DFT results

Compound & Space group & Case & Method & Remark & Result \\
\hline
InAl3SbAs3 & P3m1 & +2% biaxial strain in the (0001) plane & DFT (PBEsol) & - & electron band mass 0.07 m₀ \\
rhombohedral lead sulfide (PbS) & R3m, rhombohedral & - & DFT (PBEsol) & doubtful: the cell is unstable against strain in DFT & elastic modulus C$_{11}$ 56.95 GPa; elastic modulus C$_{12}$ 59.26 GPa; elastic modulus C$_{13}$ 4.71 GPa; elastic modulus C$_{33}$ 50.86 GPa; elastic modulus C$_{44}$ 11.19 GPa \\
hexagonal Sc$_2$Al & P6$_3$/mmc, hexagonal & - & PET-OMAD-S (machine-learned potential) & - & average volume per atom 20.7 Å3/atom \\
AgCu2Al3In & Amm2 & - & mBEEF & doubtful: it includes the strain energy of another functional's geometry & formation enthalpy -0.01 eV per atom \\
Hg2Cd4S2Te3Se & Cm & - & Stillinger-Weber (force field) & - & average volume per atom 29.7 Å3/atom \\
monoclinic TaHfC$_2$ & C2/m, monoclinic & - & LAK & doubtful: it includes the strain energy of another functional's geometry & formation enthalpy -0.90 eV per atom \\
tetragonal CdZnSnSe$_4$ & I-4, tetragonal & - & DFT (r2SCAN) & - & electron band mass 0.15 m₀ \\
cubic Rb$_2$CoF$_6$ & Fm-3m, cubic & - & DFT (r2SCAN) & - & formation enthalpy -2.49 eV per atom \\